Calculated properties

Compound; Functional; Remark; Thermochemical threshold at 0 K [eV]
gas-phase dissociative electron attachment e⁻ + SnMe(OH)3 → Sn(OH)3⁻ + CH3; r2SCAN-D4//ωB97X-D3(BJ); not checked against measurements; -0.24
gas-phase dissociative electron attachment e⁻ + ScCl2(SMe) → ScCl(SMe) + Cl⁻; r2SCAN-D4//ωB97X-D3(BJ); not checked against measurements; 1.83
the gas-phase dissociative electron attachment e⁻ + AlH3(NHMe2) → AlH3⁻ + HNMe2; PBE0-D3(BJ)//ωB97X-D3(BJ); not checked against measurements; 0.88
fragmentation of gaseous Ru(N₂) into Ru⁻ and N₂ upon electron attachment; r2SCAN-D4//ωB97X-D3(BJ); "not checked against measurements; an atom's spin-orbit lowering may be too small"; 0.12